First-principles data

We ran phonons at Γ and the response to a field (r2SCAN) on trigonal In4Ga3N7 in P31 (temperature: 600, bands: hse06, carriers: holes, doping: 19) and found that its static dielectric constant εs (AMSET input) is 12.6 and its effective polar optical phonon energy is 77 meV.
When rhombohedral BiGeTe3 in R-3 (temperature: 900, bands: hse06, carriers: holes, doping: 19) is calculated with phonons at Γ and the response to a field (r2SCAN+rVV10), the static dielectric constant εs (AMSET input) is 27.8 and the effective polar optical phonon energy is 15 meV.
When RbCu2TaTe4 in Pma2 (temperature: 300, bands: hse06, carriers: electrons, doping: 19) is calculated with phonons at Γ and the response to a field (r2SCAN), the static dielectric constant εs (AMSET input) is 7.3 and the effective polar optical phonon energy is 10 meV.
When half-Heusler LuNiBi (temperature: 300, bands: hse06, carriers: holes, doping: 19) is calculated with phonons at Γ and the response to a field (r2SCAN), the static dielectric constant εs (AMSET input) is 24.2 and the effective polar optical phonon energy is 22 meV.
When cubic Ca6CBi2 in Fm-3m (temperature: 900, bands: hse06, carriers: electrons, doping: 19) is calculated with phonons at Γ and the response to a field (r2SCAN), the static dielectric constant εs (AMSET input) is 24.5 and the effective polar optical phonon energy is 21 meV.
When tetragonal MgSb2 in I4122 (temperature: 300, bands: hse06, carriers: electrons, doping: 19) is calculated with phonons at Γ and the response to a field (r2SCAN+rVV10), the static dielectric constant εs (AMSET input) is 17.7 and the effective polar optical phonon energy is 18 meV.
We ran phonons at Γ and the response to a field (r2SCAN) on monoclinic CdZnSbAs in P21/c and found that its static dielectric constant εs (AMSET input) is 28.8 and its effective polar optical phonon energy is 13 meV.
We ran phonons at Γ and the response to a field (r2SCAN+rVV10) on hexagonal CeOBr2 in P63/mmc and found that its static dielectric constant εs (AMSET input) is 23.0 and its effective polar optical phonon energy is 35 meV.